When Y4HfRu (space group P4/mmm) is calculated with r²SCAN+rVV10, the volume is 26.9 Å³/atom.

When CuAg4Sn (space group C2/m) is calculated with PBEsol, the density of states within about 0.2 eV of the Fermi level is 0.269 states/eV per atom, the shear modulus (Hill average) is 19.99 GPa, the Young's modulus (Hill average) is 56.53 GPa, the Poisson's ratio (Hill average) is 0.414, the longitudinal speed of sound in a polycrystal is 3.669 km/s and the transverse speed of sound in a polycrystal is 1.406 km/s.

When Al6PAs5 (space group P3m1) is calculated with r²SCAN, the theoretical smallest direct gap is 2.274 eV.

When Ni3InSn2 (space group P6/mmm) (+3% biaxial strain in the (0001) plane) is calculated with PET-OMat-S (machine-learned potential), the energy relative to the unstrained cell is 18.72 meV/atom and the mean in-plane stress, positive in tension is 5.295 GPa.

When ZrNi5 (space group Cmmm) is calculated with AM05, the density of states within about 0.2 eV of the Fermi level is 1.000 states/eV per atom.

We ran r²SCAN on Ca6GeO8 (space group Fm-3m) and found that its lowest optical phonon at the zone centre (negative if imaginary) is 137.7 cm⁻¹, its mean lattice thermal conductivity at 300 K is 9.848 W/(m K) and its mean lattice thermal conductivity at 300 K with a single isotope of each element is 9.960 W/(m K).

We ran optB88-vdW on theta-tantalum nitride (remark: without LO-TO splitting) and found that its highest zone-center phonon is 533 cm-1.

When Ag3Tl2BiO6 (space group C2/m) is calculated with mBEEF, the electron effective mass is 1.23 m_e.